Calculated properties

titanium–oxygen bond rupture by H2O2 in water, with the oxygen–oxygen bond preserved, for the TiF3–OSi(OH)3 cluster representing titanium silicate, 3 further explicit waters, etchant at 1 mol/L, a path on which the metal first binds the new group by ωB97M-V/C-PCM//B3LYP-D4 (remark: this method missed its lab check; includes the metal's uptake of water; the metal may hold too few waters; forms with a further bridge, which can be much lower, were left out) → Gibbs energy at 25 °C of the fifth transition state, in which the titanium–oxygen bond breaks, measured from the separate reactants -8.5 kJ mol⁻¹, Gibbs free energy of the product complex relative to the separated reactants at 25 °C -44.5 kJ mol⁻¹
attack of H3PO4(aq) that breaks the Si–N bond of Si(NH2)2F-NHSiH3 (a cluster representing silicon nitride), 6 further explicit waters, etchant at 1 mol/L, associative path by ωB97M-V/SMD//B3LYP-D4 (remark: this method missed its lab check; in ωB97M-V/SMD it lies below a neighboring minimum, so is no barrier from that side) → Gibbs energy of the hydrogen-transfer transition state TS5 referenced to infinitely separated reactants at 25 °C -61.1 kJ mol⁻¹